{"formula": "film of orthorhombic V₃B₄(001) on rhombohedral Sb(0001)", "xc": "r2SCAN+rVV10", "separation work [J m⁻²]": 2.14, "shortest nearest-neighbor distance across the interface [angstrom]": 2.52, "work function of V₃B₄ minus that of Sb [eV]": -0.20}
{"formula": "bilayer TaPtTe5", "xc": "r2SCAN+rVV10", "remark": "this method failed a lab check: work of separation", "interfacial work of separation [J m⁻²]": 0.317}
{"formula": "film of tetragonal BaTiO₃(100) on monoclinic BiS₂(101̄)", "xc": "r2SCAN+rVV10", "separation work [J m⁻²]": 0.90, "shortest nearest-neighbor distance across the interface [angstrom]": 2.24, "interface dipole [eV]": -0.69}
{"formula": "film of orthorhombic TiGe₂(111) on hexagonal MoTe₂(0001)", "xc": "r2SCAN+rVV10", "remark": "this method failed a lab check: work of separation", "separation work [J m⁻²]": 0.39}